{"formula": "cubic ordered Na₁.₂₅Li₀.₇₅Te", "sg": "P4̄3m", "xc": "DFT-PBEsol", "formation energy per atom [eV/atom]": -0.90}
{"formula": "orthorhombic ordered Ga₀.₅Al₀.₅Sb", "sg": "C222", "xc": "MS2", "formation energy per atom [eV/atom]": 0.01}
{"formula": "cubic CaSnF₆", "sg": "Fm3̄m", "xc": "DFT-PBEsol", "formation energy per atom [eV/atom]": -3.08}
{"formula": "In3PSb2", "sg": "Imm2", "xc": "DFT-PBEsol", "formation energy per atom [eV/atom]": -0.09}
{"formula": "Na3OI", "sg": "Pm-3m", "xc": "DFT-PBEsol", "formation energy per atom [eV/atom]": -1.34}
{"formula": "tetragonal CdPb₂S₂Se", "sg": "I4/mmm", "xc": "DFT (LDA)", "remark": "doubtful: it includes the strain energy of another functional's geometry", "formation energy per atom [eV/atom]": -0.53}
{"formula": "cubic Laves phase LaRh₂", "xc": "DFT (r2SCAN)", "formation energy per atom [eV/atom]": -0.73}
{"formula": "trigonal Zr₂TiN₃", "sg": "P3̄m1", "xc": "DFT (r2SCAN)", "formation energy per atom [eV/atom]": -1.90}